Computed values

Sn2Cu3Ni6Pd [P-3m1] was studied in SevenNet-0 (machine-learned potential), where its elastic stiffness coefficient c11 equals 212.6 GPa, its elastic stiffness coefficient c12 equals 134.0 GPa, its elastic stiffness coefficient c13 equals 118.6 GPa, its elastic stiffness coefficient c33 equals 238.9 GPa and its elastic stiffness coefficient c44 equals 22.53 GPa.
Experimentally, unstrained FeSi2 (β, Cmce) has a smallest direct gap of 0.87 eV (298 K, optical measurements). Within PBEsol, β-FeSi2 (-1.5% equibiaxial strain in (100)) is found to have a calculated direct band gap of 0.770 eV.